Calculated properties

hafnium nitride (Fm3̄m), freestanding (111) thin film (t = 0.65 nm), 5 atomic planes thick, hafnium outermost on each side
functional: PBEsol on rescaled r2SCAN geometries
remark: this method missed its lab check on elements' work functions
work function: 4.52 eV

Si(110) with an on-top H monolayer (one per top Si) plus an additional 4.8 HF per nm², recoil ejection of SiF3 from the surface, 5.905 eV of recoil energy imparted along the outward normal to the entire SiF₃ moiety, attached via 1 Si–Si bond with its Si lying 1.43 Å beneath the topmost atom, 1.25 nm² simulation cell, 0 K, single run
functional: r2SCAN molecular dynamics
kinetic energy of the SiF3 along the normal (at 14.8 fs): 5.32 eV
kinetic energy of the SiF3 along the normal (at 29.8 fs): 4.34 eV
kinetic energy of the SiF3 along the normal (at 46.3 fs): 3.32 eV
kinetic energy of the SiF3 along the normal (at 65.8 fs): 2.32 eV
kinetic energy of the SiF3 along the normal (at 91.3 fs): 1.34 eV
kinetic energy of the SiF3 along the normal (at 125.8 fs): 0.52 eV

Si on Hf's site near the interface of monoclinic HfO2(001) on amorphous SiO2, interface 1 + 3.9 Å into m-HfO₂, 7 oxygen neighbours
functional: HISS
remark: one site in one model; a metastable level in HSE06; includes a wider rearrangement of the stack; involves a charge at which the stack's own anions bond to each other; the same calculation in HSE06 missed its lab check
transition level above valence band of monoclinic HfO2 (+2/+1): 2.24 eV

α-Al2O3 (R-3c), N on O's site next to a vacancy of O, net spin 0 μB at charge +1 and 1 μB at charge 0
functional: r²SCAN
remark: such energies were too low in their lab check
vertical emission energy if radiative (electron capture at charge +1): 2.41 eV
vertical photoionization energy (electron release from charge 0): 5.38 eV
vertical emission energy if radiative (hole capture at charge 0): 1.77 eV
vertical photoionization energy (hole release from charge +1): 4.74 eV